Calculated properties

1. F + Zr system (two neutral atoms in free space), unrestricted formalism, lowest electronic state obtained: scalar-relativistic r2SCAN net number of unpaired spins at a separation of 0.15 Å 1, net number of unpaired spins at a separation of 0.2 Å 1, net number of unpaired spins at a separation of 0.25 Å 1, net number of unpaired spins at a separation of 0.3 Å 1, net number of unpaired spins at a separation of 0.35 Å 1, net number of unpaired spins at a separation of 0.4 Å 1
2. reaction O2* → 2 O* on Ru(0001) precovered with 1.3 chd per nm², 1.59 nm² cell, chd: 1,3-cyclohexadiene: optB88-vdW//rev-vdW-DF2 (remark: the same calculation in rev-vdW-DF2 missed its lab check on clean surfaces' barriers; an adsorbed state may be short-lived; the search may have missed a lower arrangement of the layer; the saddle is mainly another motion than the bond's breaking) activation energy from the adsorbed reactant 0.01 eV
3. amorphous Ga-Zn-O with Ga:Zn = 1:2, O atom (bonded to 2 Ga and 1 Zn; to 2 Ga and 2 Zn without the defect; 2.81 Å from the defect) at an O vacancy holding two H (charge 0; as two H on metals; the missing O was bonded to 1 Ga and 3 Zn; nearest metals Zn at 1.6 Å, Ga at 1.9 Å, Zn at 1.9 Å, Zn at 3.0 Å and Zn at 3.2 Å): LAK on r2SCAN geometries (remark: such values missed their lab check; a learned potential made the glass) ¹⁷O quadrupolar coupling constant C_Q 4.50 MHz
4. second intermediate in the aqueous cleavage of the Si-N bond of Si(NHSiH3)(NH2)2-NHSiH3 (a cluster model of silicon nitride) by water, 3 further explicit waters, in pure water, associative path; at this point: adduct: ωB97M-V/SMD//B3LYP-D4 Wiberg bond index (WBI) for the Si-N bond to the departing group 0.42, IAO partial charge of the central Si 1.73 e, intrinsic atomic orbital (IAO) charge of the departing nitrogen -0.94 e, Wiberg bond index (WBI) for the new Si-O bond 0.77
5. amorphous Ga2O3, interstitial H (charge 0; as H on metal; nearest metals Ga at 1.8 Å, Ga at 1.9 Å, Ga at 2.4 Å, Ga at 2.9 Å and Ga at 3.0 Å): r2SCAN (remark: not checked against measurements; a learned potential made the glass; the structure isn't a minimum in HSE06; this form is never the stable one in HSE06) In, Ga and H hyperfine-induced ESR width (SD of the full spectrum about its centre) 16.5 mT, rms width of the whole ESR spectrum from In, Ga and H hyperfine coupling with the dominant nucleus omitted 6.9 mT, normalized participation ratio of the spin density (~180-atom cell) 0.029
6. a-InGaZnO (In:Ga:Zn = 1:3:6), Zn atom (bonded to 4 O and 1 H; to 4 O without the defect; 1.83 Å from the defect) at an O vacancy holding one H (charge -1; as H on metal; the missing O was bonded to 1 In and 2 Zn; nearest metals Zn at 1.8 Å, In at 2.1 Å, Zn at 2.8 Å, Zn at 2.8 Å and Zn at 3.0 Å): r2SCAN (remark: such values missed their lab check; a learned potential made the glass; it may ionize in a larger cell; metals trap two of the electrons, and in HSE06 such forms are almost never as stable as charge +1) ⁶⁷Zn NQCC (C_Q) -10.9 MHz, electric-field-gradient (EFG) asymmetry η 0.57
7. H-terminated Ge(110) (one H per surface Ge atom), etch step (*Ge)(*GeH)2GeH + HF(g) + HF(g) → (*Ge)(*GeH)2GeF + HF(g) + H2(g) (HF replacing H, with a second HF as the proton's relay), 1.36 nm² surface cell: RPBE//r2SCAN+rVV10 (remark: r2SCAN+rVV10 missed its lab check on barriers) E(TS) − E(adsorbed reactants) 1.31 eV, transition-state energy relative to the separated reactants 1.13 eV, E(TS) − E(adsorbed products) 1.67 eV
8. rutile-type TiO₂ with 1 Zr substituted for Ti per 16 formula units, stress-free, space group Fmm2, the ideal rutile cell's axes a ≤ b, single domain at 0 K and fixed strain: PBEsol (remark: the same calculation in r2SCAN+rVV10 missed its lab check; a very soft mode makes the permittivity uncertain along one axis; functionals disagree over twofold along one direction; functionals disagree on whether it's polar; the cell is polar, so this may be a frozen ferroelectric's response; undoped rutile TiO2 comes out much too soft) ⟨εs⟩ 580, static κ along the a axis 640, εb(0) 640, total (ionic + electronic) dielectric constant in the c direction 458
9. the gas-phase ion-pair formation e⁻ + CrOF → CrO⁺ + F⁻ + e⁻: PBE0-D3(BJ)//ωB97X-D3(BJ) (remark: not checked against measurements) thermochemical threshold Eth(0 K) 10.44 eV
10. pristine RuAl (110) facet, F atom (bonded to Al and 2 Ru of the surface) of reacted SF4 (split into FS (on Ru), F (on Al) and 2 × F (on Al and Ru)), surface coverage 1.00 nm⁻²: PBEsol ΔSCF on r2SCAN+rVV10 geometries (remark: not checked against measurements; other products may be lower) chemical shift ΔEb of the F 1s photoelectron line against its mean position for the different S-bonded F atoms in SF₄ vapour, on adding the substrate's work function before adsorption -4.78 eV
11. gas-phase dissociation Hacnac → CH3NHC(CH3)CHCO + CH3, parent molecule: 4-methylamino-3-penten-2-one: ωB97M-V//ωB97X-D3(BJ) (remark: not checked against measurements) bond dissociation energy at 0 K 3.68 eV
12. Y/Ti co-doped ZrO₂ (12.5/6.25 cat.%, antipolar o-phase, Pbca) with 3.12% of its O sites vacant for charge balance, stress-free, Zr₂₆Y₄Ti₂O₆₂ SQS supercell, one configuration: PBEsol (remark: not checked against measurements; the polar phase is strongly distorted) E − E_Pca2_1 -1.0 meV per formula unit